First-principles data

Calculations on In-site-doped InGaZnO4 (R3m, Zr/(Zr + In) = 6.25 at.%, N_Zr = 7.7×10²⁰ cm⁻³) (crystal with Ga and Zn in separate layers, periodic array of neutral dopants, at the undoped r2SCAN lattice, no spin-orbit coupling) with r²SCAN (remark: not checked against measurements) yield a mean energy of the second-lowest Zr d level in the conduction band (above the valence band edge) of 4.95 eV, a bottom of the second-lowest Zr d level in the conduction band (above the valence band edge) of 4.66 eV, a top of the second-lowest Zr d level in the conduction band (above the valence band edge) of 5.22 eV, a filling of the second-lowest Zr d level in the conduction band of 0.0 % and a share on Zr of the second-lowest Zr d level in the conduction band of 50 %.